Simulation summary

formula; space group; theory; result; lab value
ordered ScGa0.5Al0.5O3; R3, No. 146; GW (G0W0 from PBEsol); computed energy band gap 6.9 eV; -
Nb; Im-3m, No. 229; GGA-PBE; "cell parameter a 3.308 Å; theoretical density 8.525 g/cm^3; mean nearest-neighbour (NN) spacing 2.865 Å; smallest separation between any niobium atom and another atom 2.865 Å"; a = 3.296 Å (bcc), density 8.57 g/cm³ (cubic, 298 K)